First-principles data

formula & symmetry & case & theory & remark & result \\
\hline
CuAgGa2Se4 & I-4 & - & DFT-PBEsol & - & K_0 65 GPa \\
SnZn3Pt4Ca2 & P-4m2 & neutral vacancy on the Zn sublattice (8-fold site), 30-atom cell, from the pure elements & DFT-PBEsol & - & formation energy 1.22 eV \\
GaCuPdBa & R3m & (11-20) surface plane, 6.6 Å film & WC & - & WF 2.90 eV \\
YMnGe & P4/nmm & (101) surface, 10.3 Å film & MACE-MPA-0 (machine-learned potential) & - & E_surf 1.28 J/m2 \\
Cu2Ni3Co & P4mm & (110) surface plane, 5.2 Å film & DFT-r2SCAN & - & net magnetization 0.70 μB per atom \\
Ru3Ca2O8 & C2/m & (110) surface plane, 5.0 Å film & DFT-HSE06 & - & maximum atom-resolved spin moment 1.333 μB \\
Pd2Ni & Immm & (001) surface, 12.2 Å film & DFT-HSE06 & doubtful: the cells may be in different spin or electronic states, so their differences needn't come from the stated change & net magnetization 0.61 μB per atom \\
BiInTi4N2 & P-6m2 & (11-20) surface plane, 6.4 Å film & PET-OMAD-S (machine-learned potential) & - & E_surf 1.53 J/m2 \\
Te4O9 & R-3 & Bi substituting for Te (6-fold site), 1 in 8 & DFT-r2SCAN & doubtful: it includes the strain energy of another functional's geometry & substitution energy 2.47 eV \\
MoNb11 & C2/m & neutral vacancy on the Nb sublattice (site 2 of 5), 36-atom cell & DFT-r2SCAN & - & average outward movement of the atoms coordinating the defect site -0.098 angstrom; maximum host-atom displacement 0.123 angstrom \\
TcRb2Br2I4 & C2/m & (110) surface plane, 12.3 Å film & rVV10 & - & WF 5.32 eV \\
Ge5Si & C2 & neutral vacancy on the Ge sublattice (site 2 of 6), 48-atom cell, Si-rich & DFT-r2SCAN & - & formation energy 3.13 eV \\
SrPdF6 & R-3 & neutral Pd vacancy, 32-atom cell & DFT-PBEsol & - & net μ_spin per cell 4 μB; maximum atom-resolved spin moment 0.630 μB \\
ordered Ge0.5Si2Sn0.5C2 & I-4 & - & DFT-HSE06 & - & calculated widest gap in the density of states around E_F 1.709 eV; calculated HOMO-LUMO energy gap ΔE_HL 1.709 eV \\
Ga2GeO5 & Cmcm & (010) surface plane, 9.8 Å film & HISS & - & ionization potential 9.78 eV \\
MoIr3 & P63/mmc & (0001) surface, 4.4 Å film & r2SCAN+SOC & - & E_surf 2.60 J/m2 \\
ordered InTe0.125S0.25Se0.625 & - & neutral Se-on-S antisite defect (site 2 of 2) in a sheet, 32-atom cell & DFT-HSE06 & - & calculated widest gap in the density of states around E_F 2.281 eV; calculated HOMO-LUMO energy gap ΔE_HL 2.281 eV \\
L21 SnPd2Tm & - & - & WC & - & D(E) averaged from about 0.2 eV below to about 0.2 eV above E_F 4.416 states/eV per atom; mean Fermi velocity ⟨v_F⟩ 0.822 10⁵ m/s; electron spin polarization in an energy window around E_F -89.73 %; maximum atom-resolved spin moment 1.415 μB \\
RhIr & Pmmn & (110) surface plane, 11.0 Å film & r2SCAN+SOC & - & WF 5.37 eV \\
Ga7AlP7As & Cm & neutral P vacancy (site 6 of 7), 32-atom cell, from the pure elements & DFT-r2SCAN & - & formation energy 3.65 eV \\
Sr2GeS4 & P21/m & - & SCAN0 & - & calculated widest gap in the density of states around E_F 4.263 eV; calculated HOMO-LUMO energy gap ΔE_HL 4.263 eV \\
GaIn2Se2S & P3m1 & neutral In-on-Ga antisite defect (site 1 of 2), 36-atom cell, from the pure elements & MACE-MPA-0+D3(BJ) (machine-learned potential) & - & formation energy 0.10 eV \\
Cu5Ag & P4/mmm & - & optPBE-vdW & - & cell volume per atom 13.2 Å³ per atom \\
Cr2As & P4/nmm & (001) surface plane, 12.4 Å film & DFT-PBEsol & - & calculated energy band gap 0.00 eV \\